First-principles data

[PBEsol] fluorinated hexagonal La2O3(0001), with 15.0 F per nm², band of the antisymmetric La-F stretch of F bonded to three La (mixed with the antisymmetric La-F stretch of F bonded to four La; La-F stretch of F bonded to three La; 4 modes per cell), 1.2 nm² cell (remark: one of several forms of this termination): mean bond length ⟨r⟩ of the stretching bonds = 2.409 Å
[rev-vdW-DF2] β-Si3N4(0001) surface terminated with 6.0 NH2 and 6.0 NH per nm², band of the antisymmetric N-H stretch of weakly hydrogen-bonded NH2 bonded to Si (5 modes per cell) at the reacting site before the step N-MoF5* + NH3 → N-MoF4(NH2)* + HF (earlier: MoF6 binds at N-H and loses F as HF; one surface proton had also moved), 1.5 nm² cell: mean bond length ⟨r⟩ of the stretching bonds = 1.020 Å
[PBEsol] OH-terminated α-cristobalite SiO2(101) with 4.9 single Si-OH groups per nm², band of the O-H stretch of hydrogen-bonded OH bonded to Si (one mode per cell) at the reacting site after the step O-H* + MoOCl4 → O-MoOCl3* + HCl, 1.6 nm² cell (remark: the product may have lower forms): mean bond length ⟨r⟩ of the stretching bonds = 0.985 Å
[PBEsol] adsorbate-free Ru(0001), band of the symmetric Ru-O stretch of O bonded to two Ru (one mode per cell) at the reacting site after the step RuO4 → RuO3* + O*, 1.0 nm² cell (remark: the product may have lower forms): mean bond length ⟨r⟩ of the stretching bonds = 1.864 Å
[r2SCAN+rVV10] amorphous InGaZnO4 with 6.9 OH per nm², band of the antisymmetric C-H stretch of CH3 bonded to Si (the higher in wavenumber of 2 such; 3 modes per cell) at the reacting site after the step O-H* + O-SiMe2(NMe2)* → (O)2SiMe2* + HNMe2 (earlier: SiMe2(NMe2)2 binds at O-H and loses NMe2 as HNMe2), 1.2 nm² cell (remark: one small patch, and a learned potential made the glass; the product may have lower forms): mean bond length ⟨r⟩ of the stretching bonds = 1.094 Å, Cartesian interatomic force constant along the bond = 30.2 eV/Å²
[rev-vdW-DF2] clean (-111) surface of HfO2 in the monoclinic phase, band of the antisymmetric N-C stretch of CH3 bonded to N (mixed with the rock of CH3 bonded to N; the higher in wavenumber of 2 such; one mode per cell) at the reacting site after the step SiMe2(NMe2)2 → SiMe2(NMe2)* + NMe2*, 1.3 nm² cell (remark: the product may have lower forms): mean bond length ⟨r⟩ of the stretching bonds = 1.453 Å
[rev-vdW-DF2] bare Co(0001), band of the Mo-O stretch of O bonded to two Co and Mo (one mode per cell) at the reacting site after the step MoO2Cl2 → MoOCl2* + O*, 0.8 nm² cell (remark: the product may have lower forms): mean bond length ⟨r⟩ of the stretching bonds = 1.815 Å
[PBEsol] amorphous Al2O3 slab bearing 7.2 OH per square nanometer of surface, band of the Al-O stretch of OH bonded to Al (one mode per cell) at the reacting site before the step O-H* + SiMe3(NMe2) → O-SiMe3* + HNMe2, 1.1 nm² cell (remark: one small patch, and a learned potential made the glass): mean bond length ⟨r⟩ of the stretching bonds = 1.726 Å
[r2SCAN+rVV10] adsorbate-free Mo(110), band of the B-Cl stretch of Cl bonded to B and Mo (mixed with the symmetric Mo-B stretch of B bonded to two Cl and three Mo; one mode per cell) at the reacting site after the step BCl3 → BCl2* + Cl*, 1.1 nm² cell (remark: the product may have lower forms): mean bond length ⟨r⟩ of the stretching bonds = 1.849 Å, Cartesian interatomic force constant along the bond = 9.2 eV/Å², contribution of the assigned motion to the band = 54 %
[rev-vdW-DF2] bare W(110), band of the W-C stretch of CH bonded to two C and W (mixed with the symmetric W-C stretch of CH bonded to two C and two W; C-C stretch of CH bonded to two C and W; the lower in wavenumber of 2 such; one mode per cell) at the reacting site after the step RuCp2 → Ru(C5H5)* + C5H5*, 1.1 nm² cell (remark: the product may have lower forms): mean bond length ⟨r⟩ of the stretching bonds = 2.161 Å
[r2SCAN+rVV10] Si(100)-(2×1), with one H on each dimer atom, band of the C-H stretch of CH2 bonded to C and N (the highest in wavenumber of 4 such; one mode per cell) at the reacting site after the step Si-H* + Hf(NEt2)4 → Si-Hf(NEt2)3* + HNEt2, 1.2 nm² cell (remark: the product may have lower forms): mean bond length ⟨r⟩ of the stretching bonds = 1.094 Å, Cartesian interatomic force constant along the bond = 29.1 eV/Å²
[PBEsol] otherwise H-passivated (110) surface of Ge, band of the Ge-H stretch of GeH bonded to three Ge (one mode per cell) beside the reacting site before the step SiH2Cl2(g) → SiHCl2* + H* (at two bonded surface atoms (bare Ge and bare Ge)), 1.4 nm² cell: mean bond length ⟨r⟩ of the stretching bonds = 1.558 Å
[PBEsol] NH2/H-terminated AlN(10-10) (one NH2 on each surface Al, one H on each surface N), band of the symmetric N-H stretch of NH2 bonded to Al and Hf (one mode per cell) at the reacting site before the step N-H* + N-Hf(NH2)3* → (N)2Hf(NH2)2* + NH3 (earlier: HfCl4 binds at N-H and loses Cl as HCl, then NH3 replaces the grafted group's Cl with NH2, releasing HCl (three times)), 0.9 nm² cell (remark: another conformer than in r2SCAN+rVV10): mean bond length ⟨r⟩ of the stretching bonds = 1.029 Å
[PBEsol] adsorbate-free Ir(111), band of the C-C stretch of CH3 bonded to C (2 modes per cell) at the reacting site after the step ZnEt* → Zn* + Et* (earlier: ZnEt2 dissociates at its bond to Et), 1.0 nm² cell (remark: the product may have lower forms): mean bond length ⟨r⟩ of the stretching bonds = 1.509 Å